Computed values

Within r²SCAN+rVV10, the reaction Ru(tmm)(CO)3 → C7H5O3Ru* + H* (by C-H scission; Ru(tmm)(CO)3 = tricarbonyl(trimethylenemethane)ruthenium) at a full inhibitor layer of acetone (bound by acetone → C3H5O* + ½ H2; 4.4 per nm²), less one molecule per cell, on pristine Ru(0001) (1.57 nm² cell) (remark: not checked against measurements; a lower path may exist; an unconfirmed saddle; the inhibitors move aside, over an unknown barrier) is found to have a ΔE_TS (vs. separated reactants) of 0.03 eV, an E_a from the adsorbed state of 0.71 eV and an increase in TS energy caused by the inhibitor, relative to the uninhibited surface, each at its best site of 3.66 eV.

Within optB88-vdW//r²SCAN+rVV10, a full inhibitor layer of aniline (bound by aniline → C6H6N* + ½ H2) on W(110), with half a layer of O in threefold hollows (2×1) (1.70 nm² cell, 3.5 molecules per nm²) (remark: r2SCAN+rVV10 missed its lab check on layers' densities and losses) is found to have an average reaction energy per molecule of -1.34 eV.

The reaction O-[C4H12NSi]* + HfCp(OMe)3 → O-Hf(C5H5)(OMe)2* + [C4H12NSi]OMe (HfCp(OMe)3 = (cyclopentadienyl)trimethoxohafnium) at a full inhibitor layer of bis(dimethylamino)dimethylsilane (bound by SiMe2(NMe2)2 + H* → SiC4H12N* + C2H7N; 1.7 per nm²) on a-HfO2 with a surface OH coverage of 6.7 per nm² (1.19 nm² cell, gas at 10 Pa) was studied in transition-state theory on rev-vdW-DF2//r²SCAN+rVV10 (remark: not checked against measurements; a higher saddle may lie on the way; no saddle was found; one patch of a glass that a learned potential made; the products lie above the transition state; with estimated vibrations), where its log₁₀ of the net reaction rate per surface site (s⁻¹) at 150 °C, side reactions ignored equals -9.1, its log₁₀ of the net reaction rate per surface site (s⁻¹) at 250 °C, side reactions ignored equals -8.5 and its log₁₀ of the net reaction rate per surface site (s⁻¹) at 350 °C, side reactions ignored equals -8.1.

The reaction Ru(tmm)(CO)3 → Ru(tmm)(CO)2* + CO* (Ru(tmm)(CO)3 = tricarbonyl(trimethylenemethane)ruthenium) at a full inhibitor layer of 1,2-ethanedithiol (bound by ethanedithiol → C2H5S2* + ½ H2; 3.4 per nm²), less one molecule per cell, on bare (100) face of TiN (1.78 nm² cell, gas at 10 Pa) was studied in transition-state theory on optB88-vdW//r²SCAN+rVV10 (remark: not checked against measurements; from a constrained structure, not a true saddle; its electronic state is in doubt; the reference layer relaxed to a lower form; the top may be a constrained point on the way into the layer; with estimated vibrations), where its log10(k/s⁻¹) from the adsorbed state at 250 °C equals 1.0.

Co(CO)3(NO) adsorbed on a full inhibitor layer of (dimethylamino)trimethylsilane (bound by SiMe3(NMe2) + H* → SiC3H9* + C2H7N; 2.8 per nm²) on a-SiO2 with a surface OH coverage of 4.1 per nm² (1.45 nm² cell) was studied in r²SCAN+rVV10 (remark: not checked against measurements; one patch of a glass that a learned potential made; the slab has a lower form), where its molecular E_ads, negative for exothermic adsorption equals -0.47 eV.

Within optB88-vdW//r²SCAN+rVV10, the reaction Hf(MeCp)2Me2 → Hf(MeCp)2Me* + Me* (Hf(MeCp)2Me2 = dimethylbis(methylcyclopentadienyl)hafnium) at a full inhibitor layer of aniline (bound by aniline → C6H6N* + ½ H2; 5.4 per nm²) on pristine Cu(111) (1.48 nm² cell) (remark: not checked against measurements; a surface atom is drawn up, over an unknown barrier) is found to have a ΔE_r for forming the adsorbed products from the non-interacting reactants of 1.49 eV.